Calculated properties

monoclinic Zn$_{2}$Hg$_{2}$STe$_{3}$(010) (space group Cm, No. 8), 4.3 Å thin film; hybrid DFT (HSE06); electron affinity χ: 3.22 eV
ZnSiO3 (space group Pnc2), (010) surface, 7.2 Å film; hybrid DFT (HSE06); electron affinity χ: 3.13 eV
Sn2HgS3 (space group I4/mmm), (100) surface, 3.9 Å film; HSE03+SOC (remark: doubtful: this k-mesh is coarse for a metal); electron affinity χ: 3.82 eV
orthorhombic CaSr$_{2}$P$_{4}$(010) (space group Fdd2, No. 43), 4.3 Å thin film; DFT (PBEsol); electron affinity χ: 1.84 eV
monoclinic Ge$_{3}$Se$_{2}$Te(010) (space group P2$_{1}$/m, No. 11), 6.1 Å thin film; DFT (PBEsol); electron affinity χ: 4.40 eV
monoclinic AlGa$_{3}$Sc$_{2}$N$_{6}$(100) (space group C2/m, No. 12), 13.6 Å thin film; mBEEF; electron affinity χ: 3.02 eV
double perovskite CdBa$_{2}$TeO$_{6}$(110), 8.8 Å thin film; DFT (r2SCAN); electron affinity χ: 4.49 eV
monoclinic NpSeO$_{5}$ (space group P2$_{1}$/m, No. 11), 2D slab, N = 2 layers; rVV10 (remark: doubtful: the run may have ended in a false, metastable or unconverged electronic or spin state); electron affinity χ: 5.81 eV